LDA predicts that hafnium on the bismuth site in BiBO₃ [P2₁/c] (1 of 8 replaced) (remark: doubtful: it includes the strain energy of another functional's geometry) has a substitution energy of -4.79 eV.

r2SCAN predicts that CaPt₄Ga₆ [P6̄m2] has a density of states within about 0.4 eV of the Fermi level of 0.353 states/eV per atom.

MACE-MPA-0 (machine-learned potential) gives the (110) surface of Co4NiIn5 [P4/mmm] (4.4 Å film) a surface energy of 0.95 J/m².

MEAM (force field) predicts that CrCo₅ [Amm2] has a lowest optical phonon at the zone centre (negative if imaginary) of 104.6 cm⁻¹.

PET-OMat-S (machine-learned potential) gives Pt₇Pd₂ [P3̄1m] a bulk modulus of 227 GPa.

PBEsol gives TiCu5 [F-43m] a calculated band gap of 0.00 eV.

HSE06 predicts that Hg2SSe [I-42d] has a calculated widest gap near the Fermi level of 0.277 eV and a calculated gap between filled and empty levels of 0.277 eV.

r2SCAN predicts that Zr₆CoSi₂ [P31m] has a density of states within about 0.4 eV of the Fermi level of 0.999 states/eV per atom.

r2SCAN gives Ag substituting for Ta in AlB2-type TaB2 [P6/mmm] (1 in 24) a density of states within about 0.4 eV of the Fermi level of 0.296 states/eV per atom.

optB86b-vdW predicts that a neutral selenium antisite on the tellurium site in HfTiSe₂Te₂ [P3̄m1] (relative to the pure elements, supercell of 54 atoms) (remark: doubtful: it includes the strain energy of another functional's geometry) has a formation energy of -0.80 eV.

PBEsol gives germanium on the aluminum site (site 2 of 7) in WAl₄ [Cm] (1 of 24 replaced) a substitution energy of 0.22 eV.

r2SCAN predicts that aluminum on the tantalum site in TaTe₄ [C2/c] (1 of 6 replaced) has a calculated gap between filled and empty levels of 0.000 eV.

When undoped Si (α) is measured, the band gap is 1.1 eV. r2SCAN predicts that a neutral lattice vacancy (site 5 of 7) in Si [P222₁] (72-atom supercell) has a calculated widest gap near the Fermi level of 0.600 eV and a calculated gap between filled and empty levels of 0.600 eV.

PBEsol gives LaPtBi [P6₃mc] a volume of 25.4 Å³ per atom.

r2SCAN gives the Zr₂ZnN (001) surface [Cmcm] (film thickness 4.4 Å) a mean distance to the nearest neighbour of 2.347 Å, a distance between the film's outermost nuclei of 2.369 Å and a shortest distance between two atoms of 2.236 Å.

In experiments on Mg2SiO4 (forsterite, Pnma), the formation enthalpy is -2176.9 kJ/mol (298 K). PBEsol gives Mg2SiO4 [Fddd] a formation energy of -2.80 eV per atom.